Formula & Symmetry & Method & Result \\
\hline
CaPd$_{2}$Al$_{9}$ & #141 & DFT (r2SCAN) & Ca 3d partial density of states at the Fermi level per eV per Ca atom 0.27; Pd 4d partial density of states at the Fermi level per eV per Pd atom 0.15; Al 3p partial density of states at the Fermi level per eV per Al atom 0.22 \\
Sr$_{2}$MgNiIn$_{6}$ & #164 & DFT (r2SCAN) & Sr 4d partial density of states at the Fermi level per eV per Sr atom 0.47; Ni 3d partial density of states at the Fermi level per eV per Ni atom 0.49; In 5s partial density of states at the Fermi level per eV per In atom 0.075; In 5p partial density of states at the Fermi level per eV per In atom 0.40 \\
TiNbGa$_{2}$ & #38 & DFT (r2SCAN) & Ti 3d partial density of states at the Fermi level per eV per Ti atom 1.11; Nb 4d partial density of states at the Fermi level per eV per Nb atom 0.88; Ga 4s partial density of states at the Fermi level per eV per Ga atom 0.008; Ga 4p partial density of states at the Fermi level per eV per Ga atom 0.11 \\
Fe$_{2}$TiTe$_{3}$ & #11 & r2SCAN+rVV10 & Fe 3d partial density of states at the Fermi level per eV per Fe atom 0.19; Ti 3d partial density of states at the Fermi level per eV per Ti atom 0.46; Te 5s partial density of states at the Fermi level per eV per Te atom 0.003; Te 5p partial density of states at the Fermi level per eV per Te atom 0.14 \\
NiIrZnSn & #216 & DFT (r2SCAN) & Ni 3d partial density of states at the Fermi level per eV per Ni atom 0.84; Ir 5d partial density of states at the Fermi level per eV per Ir atom 0.74; Zn 3d partial density of states at the Fermi level per eV per Zn atom 0.010; Sn 5s partial density of states at the Fermi level per eV per Sn atom 0.049; Sn 5p partial density of states at the Fermi level per eV per Sn atom 0.37 \\
Hf$_{2}$AuAl$_{3}$ & #166 & DFT (r2SCAN) & Hf 5d partial density of states at the Fermi level per eV per Hf atom 0.91; Au 5d partial density of states at the Fermi level per eV per Au atom 0.11; Al 3p partial density of states at the Fermi level per eV per Al atom 0.14 \\
Heusler Ru$_{2}$TaAl & #225 & DFT (r2SCAN) & Ru 4d partial density of states at the Fermi level per eV per Ru atom 0.007; Ta 5d partial density of states at the Fermi level per eV per Ta atom 0.025; Al 3p partial density of states at the Fermi level per eV per Al atom 0.001 \\
BaRh$_{2}$GaSn & #107 & DFT (r2SCAN) & Ba 5d partial density of states at the Fermi level per eV per Ba atom 0.40; Rh 4d partial density of states at the Fermi level per eV per Rh atom 0.32; Ga 4s partial density of states at the Fermi level per eV per Ga atom 0.070; Ga 4p partial density of states at the Fermi level per eV per Ga atom 0.24; Sn 5s partial density of states at the Fermi level per eV per Sn atom 0.034; Sn 5p partial density of states at the Fermi level per eV per Sn atom 0.36 \\
LaMgSi & #129 & DFT (r2SCAN) & La 5d partial density of states at the Fermi level per eV per La atom 0.58; La 4f partial density of states at the Fermi level per eV per La atom 0.041; Si 3p partial density of states at the Fermi level per eV per Si atom 0.042 \\
Ca$_{6}$Pt$_{3}$Ag & #11 & DFT (r2SCAN) & Ca 3d partial density of states at the Fermi level per eV per Ca atom 0.36; Pt 5d partial density of states at the Fermi level per eV per Pt atom 0.095; Ag 4d partial density of states at the Fermi level per eV per Ag atom 0.031 \\
ScNbAs$_{2}$ & #160 & DFT (r2SCAN) & Sc 3d partial density of states at the Fermi level per eV per Sc atom 0.073; Nb 4d partial density of states at the Fermi level per eV per Nb atom 0.058; As 4s partial density of states at the Fermi level per eV per As atom 0.00; As 4p partial density of states at the Fermi level per eV per As atom 0.005 \\
RhAl$_{5}$ & #140 & DFT (r2SCAN) & Rh 4d partial density of states at the Fermi level per eV per Rh atom 0.15; Al 3p partial density of states at the Fermi level per eV per Al atom 0.21 \\
La$_{2}$WMoC$_{3}$ & #8 & DFT (r2SCAN) & La 5d partial density of states at the Fermi level per eV per La atom 0.27; La 4f partial density of states at the Fermi level per eV per La atom 0.071; W 5d partial density of states at the Fermi level per eV per W atom 0.44; Mo 4d partial density of states at the Fermi level per eV per Mo atom 0.57; C 2p partial density of states at the Fermi level per eV per C atom 0.11 \\
BaAlAs2 & Immm & r2SCAN+rVV10 & Ba 5d partial density of states at the Fermi level per eV per Ba atom 0.075; Al 3p partial density of states at the Fermi level per eV per Al atom 0.045; As 4s partial density of states at the Fermi level per eV per As atom 0.016; As 4p partial density of states at the Fermi level per eV per As atom 0.41 \\
Nb5PdPt4 & P4/mmm & DFT (r2SCAN) & Nb 4d partial density of states at the Fermi level per eV per Nb atom 0.77; Pd 4d partial density of states at the Fermi level per eV per Pd atom 0.28; Pt 5d partial density of states at the Fermi level per eV per Pt atom 0.34 \\
Y$_{6}$Se$_{3}$S$_{2}$ & #166 & r2SCAN+rVV10 & Y 4d partial density of states at the Fermi level per eV per Y atom 0.65; Se 4p partial density of states at the Fermi level per eV per Se atom 0.062; S 3p partial density of states at the Fermi level per eV per S atom 0.087 \\
Ni$_{6}$Ge$_{2}$Si & #189 & DFT (r2SCAN) & Ni 3d partial density of states at the Fermi level per eV per Ni atom 0.25; Ge 4s partial density of states at the Fermi level per eV per Ge atom 0.039; Ge 4p partial density of states at the Fermi level per eV per Ge atom 0.19; Si 3p partial density of states at the Fermi level per eV per Si atom 0.17 \\
Mg$_{2}$Pt$_{9}$Bi & #123 & DFT (r2SCAN) & Pt 5d partial density of states at the Fermi level per eV per Pt atom 0.70; Bi 6s partial density of states at the Fermi level per eV per Bi atom 0.012; Bi 6p partial density of states at the Fermi level per eV per Bi atom 0.14 \\
ZrIrSn & #189 & DFT (r2SCAN) & Zr 4d partial density of states at the Fermi level per eV per Zr atom 0.18; Ir 5d partial density of states at the Fermi level per eV per Ir atom 0.12; Sn 5s partial density of states at the Fermi level per eV per Sn atom 0.005; Sn 5p partial density of states at the Fermi level per eV per Sn atom 0.055 \\
Ti5Te8 & C2/m & r2SCAN+rVV10 & Ti 3d partial density of states at the Fermi level per eV per Ti atom 0.78; Te 5s partial density of states at the Fermi level per eV per Te atom 0.004; Te 5p partial density of states at the Fermi level per eV per Te atom 0.082 \\
YNiPt & #74 & DFT (r2SCAN) & Y 4d partial density of states at the Fermi level per eV per Y atom 0.36; Ni 3d partial density of states at the Fermi level per eV per Ni atom 0.46; Pt 5d partial density of states at the Fermi level per eV per Pt atom 0.17 \\
Ce2UTaN6 & P21/c & DFT (r2SCAN) & Ce 5d partial density of states at the Fermi level per eV per Ce atom 0.020; Ce 4f partial density of states at the Fermi level per eV per Ce atom 2.28; U 6d partial density of states at the Fermi level per eV per U atom 0.035; U 5f partial density of states at the Fermi level per eV per U atom 0.35; Ta 5d partial density of states at the Fermi level per eV per Ta atom 0.090; N 2p partial density of states at the Fermi level per eV per N atom 0.020 \\
V$_{6}$PdAs & #200 & DFT (r2SCAN) & V 3d partial density of states at the Fermi level per eV per V atom 1.03; Pd 4d partial density of states at the Fermi level per eV per Pd atom 0.25; As 4s partial density of states at the Fermi level per eV per As atom 0.023; As 4p partial density of states at the Fermi level per eV per As atom 0.13 \\
B1 holmium monophosphide & - & DFT (r2SCAN) & Ho 5d partial density of states at the Fermi level per eV per Ho atom 0.076; P 3p partial density of states at the Fermi level per eV per P atom 0.079 \\
LiMgGa$_{4}$ & #187 & DFT (r2SCAN) & Ga 4s partial density of states at the Fermi level per eV per Ga atom 0.020; Ga 4p partial density of states at the Fermi level per eV per Ga atom 0.34 \\
Ba2Cu3Zn & Fmmm & DFT (r2SCAN) & Ba 5d partial density of states at the Fermi level per eV per Ba atom 0.95; Cu 3d partial density of states at the Fermi level per eV per Cu atom 0.070; Zn 3d partial density of states at the Fermi level per eV per Zn atom 0.006 \\
HfTi4Sn & P6/mmm & DFT (r2SCAN) & Hf 5d partial density of states at the Fermi level per eV per Hf atom 0.29; Ti 3d partial density of states at the Fermi level per eV per Ti atom 0.39; Sn 5s partial density of states at the Fermi level per eV per Sn atom 0.001; Sn 5p partial density of states at the Fermi level per eV per Sn atom 0.055 \\
CaMgIn & #194 & DFT (r2SCAN) & Ca 3d partial density of states at the Fermi level per eV per Ca atom 0.40; In 5s partial density of states at the Fermi level per eV per In atom 0.015; In 5p partial density of states at the Fermi level per eV per In atom 0.66 \\
Mg$_{2}$PdAl & #194 & DFT (r2SCAN) & Pd 4d partial density of states at the Fermi level per eV per Pd atom 0.10; Al 3p partial density of states at the Fermi level per eV per Al atom 0.64 \\
SrNi5Zn7 & Imm2 & DFT (r2SCAN) & Sr 4d partial density of states at the Fermi level per eV per Sr atom 0.39; Ni 3d partial density of states at the Fermi level per eV per Ni atom 0.48; Zn 3d partial density of states at the Fermi level per eV per Zn atom 0.008 \\
Sc12Co6Ga & Im-3 & DFT (r2SCAN) & Sc 3d partial density of states at the Fermi level per eV per Sc atom 0.60; Co 3d partial density of states at the Fermi level per eV per Co atom 0.49; Ga 4s partial density of states at the Fermi level per eV per Ga atom 0.004; Ga 4p partial density of states at the Fermi level per eV per Ga atom 0.29 \\
Mn$_{2}$Pt$_{5}$Sn & #55 & DFT (r2SCAN) & Mn 3d partial density of states at the Fermi level per eV per Mn atom 0.080; Pt 5d partial density of states at the Fermi level per eV per Pt atom 0.12; Sn 5s partial density of states at the Fermi level per eV per Sn atom 0.027; Sn 5p partial density of states at the Fermi level per eV per Sn atom 0.18 \\